1. a-Ga-Zn-O (cation ratio Ga:Zn = 1:1), Zn atom (bonded to 4 O at 1.91 to 2.13 Å), defect-free quenched configuration #6: r2SCAN (remark: such values missed their lab check; a learned potential made the glass; the sign means little, as η is near 1) ⁶⁷Zn quadrupolar coupling constant C_Q 26.9 MHz, asymmetry ηQ of the quadrupole coupling tensor 0.93
2. wurtzite Al0.67Sc0.33N with Mg on 2.08% of the cation sites and Si on 2.08% of the cation sites, stress-free, one quasi-random Al30Sc16SiMgN48 cell: PBEsol (remark: the same calculation in r2SCAN+rVV10 missed its lab check) high-frequency relative permittivity ε∞ perpendicular to c 5.39, ε∞,∥ 5.72
3. splitting of surface-bound SiH3N(C(CH3)(NCH(CH3)2))(CH(CH3)2) into surface-bound SiH3 and N,N'-diisopropylacetamidinate fragments on the Si-terminated (111) face of NiSi2, iPr-amd: N,N'-diisopropylacetamidinate: harmonic transition-state theory on rev-vdW-DF2 (remark: this method missed its lab check on barriers; a lower, chelated state may have been missed) log₁₀ of the forward rate constant kf (s⁻¹) at 200 °C 7.5, log₁₀ of the forward rate constant kf (s⁻¹) at 300 °C 8.1, log₁₀ of the forward rate constant kf (s⁻¹) at 400 °C 8.5
4. perovskite BaZrO3 supercell of 8 formula units with 1 Zr replaced by Mg and another 1 by W, lowest-energy configuration located, stress-free, space-group symmetry C2/m, apc ≤ bpc ≤ cpc, clamped single domain at 0 K: PBEsol (remark: not checked against measurements) large-signal permittivity along b over ±1 MV/cm 86.4, P(1 MV/cm) − P(0) along b 7.56 μC/cm², ESD at 1 MV/cm along b 3.26 J/cm³
5. AlP (space group F-43m), cleavage along the (100) plane, fracture surfaces ending in Al and P layers respectively, originally 1.37 Å apart: r2SCAN (remark: may depend on the slab's thickness) ideal work of separation (rigid, fully separated) 5.375 J m⁻²
6. InGaZnO4 (amorphous, quench rate = 3 K/ps), O atom (bonded to 2 In, 1 Ga and 1 Zn; 3.03 Å from the defect) at interstitial H (charge +1; as a hydroxyl; nearest metals Zn at 2.3 Å, Zn at 2.4 Å, Zn at 2.5 Å, Ga at 2.6 Å and In at 2.9 Å): r2SCAN (remark: such values missed their lab check; a learned potential made the glass; includes a lasting rearrangement of the glass) ¹⁷O quadrupolar coupling constant C_Q 3.20 MHz, asymmetry ηQ of the quadrupole coupling tensor 0.20
7. Si(111), with one H on each top Si atom, one impact of a neutral 25 eV Ar atom, incident along the normal, aimed at a point 0.1 Å from the highest Si atom, on a line that passes 0.10 Å from H 1.5 Å above the top and 0.10 Å from Si at the top, slab at 0 K: r2SCAN+rVV10 on r2SCAN geometries (remark: not checked against measurements; one trajectory, not a mean) net energy change of the relaxed slab plus any departed species at rest, relative to the pristine slab and the free projectile 9.17 eV
8. amorphous InGaZnO_x (In/Ga/Zn molar ratio 1/1/4), Ga atom (bonded to 4 O; 3.72 Å from the defect) at an O vacancy holding one H (charge -1; as H on metal; the missing O was bonded to 1 Ga and 2 Zn; nearest metals Ga at 1.6 Å, Zn at 1.7 Å, Zn at 2.3 Å, Zn at 3.1 Å and Zn at 3.2 Å): r2SCAN (remark: not checked against measurements; a learned potential made the glass; metals trap two of the electrons, and in HSE06 such forms are almost never as stable as charge +1; without the cell's charged background, about 0.2 eV higher per unit of positive charge; with the core hole its sign may differ) initial-state ΔBE(Ga 1s) vs. the Ga mean in the defect-free film 0.30 eV, initial-state Ga 1s core-level binding energy shift relative to the same atom in the defect-free structure 0.16 eV
9. Ge(100)-(2×1), with one Cl on each dimer atom, etch step (*Ge)GeCl3 + F(g) → *Ge• + GeCl3F(g) (F• breaking the last Ge-Ge back bond; once the site has reacted with 2 Cl2), 1.28 nm² cell: HSE06-D3(BJ)//r2SCAN+rVV10 with a ωB97M-V cluster correction (remark: not checked against measurements; includes the strain of a crowded layer) E_ads of the reactant prior to reaction (more negative = stronger binding) -0.33 eV
10. clean NiAl(110), ordered monolayer of the thiol C6HF5S (R-SH → RS* + ½ H2, R = pentafluorophenyl): rev-vdW-DF2 (remark: this kind of calculation missed its lab check) energetically most favorable coverage on a per-molecule basis (out of 2.89, 3.46 and 4.33) 2.89 molecules/nm²
11. cluster of 4 Au atoms on a single layer of 1T-SnS2, lowest-lying isomer found, unreacted with the support: rev-vdW-DF2 (remark: the same calculation in r2SCAN+rVV10 missed its lab check; rests on an intact structure that is metastable against reacting with the surface) Eb = [n E_adatom/slab − E_cluster/slab − (n − 1) E_slab]/n 0.60 eV, energy required to detach a single atom from the cluster onto the bare surface as an isolated adatom 0.48 eV
12. dissociation of adsorbed Si2H6 into 2 adsorbed SiH3 on Ru(10-15) at an O precoverage of 8.9 nm⁻², in-plane cell area 1.35 nm²: harmonic transition-state theory on RPBE//rev-vdW-DF2 (remark: the layer rearranges into a higher form than its reference, and a lower one may exist; the search may have missed a lower arrangement of the layer) log10 of the backward rate constant in site⁻¹ s⁻¹ at 300 °C and unit coverages -7.8, log10 γ (reaction probability per gas-phase collision with the surface, no blocking by the layer, 300 °C) -8.8
13. α-cristobalite SiO2(101) with 4.9 NH2 per nm², etch step (*O)3Si(NH2) + HF(g) + HF(g) → (*O)3SiF + HF(g) + NH3(g) (HF replacing NH2, with a second HF as the proton's relay), 1.63 nm² cell: HSE06-D3(BJ)//r2SCAN+rVV10 with a ωB97M-V cluster correction (remark: r2SCAN+rVV10 missed its lab check on barriers; the surface is metastable, as it has a lower form) energy barrier from the adsorbed reactants to the transition state 0.57 eV, TS energy relative to isolated reactants -0.76 eV, reverse barrier height measured from the adsorbed product state 0.67 eV, overall Ea (max. rise from any state to a later one, incl. desorption) 0.79 eV
14. adsorbate-free m-ZrO2(001), etch step CH2F2(g) → CH2F (on 1 O and 1 Zr) + F (on 2 Zr), with the surface's Zr-O parted (CH2F2 breaking its C-F bond), surface area of 1.07 nm² per cell: HSE06-D3(BJ)//r2SCAN+rVV10 (remark: not checked against measurements; the surface is metastable, as it has a lower form) intrinsic activation energy (relative to the adsorbed reactant) 1.32 eV, transition state energy with respect to the separated reactants 0.69 eV, backward reaction barrier 3.99 eV
15. reaction Hf(CH3)Cp2* → Hf(CH3)(Cp)* + (Cp)* on Hf/N-terminated HfN(100): optB88-vdW//rev-vdW-DF2 (remark: the same calculation in rev-vdW-DF2 missed its lab check) Ea from the adsorbed reactant 0.99 eV
16. monoclinic-phase HfO2 (P21/c) with 1.56% of anion sites occupied by N and 1.56% by H, fully relaxed Hf32O62NH supercell: HSE06 (remark: not checked against measurements) calculated Eg (counting any defect levels) 5.4 eV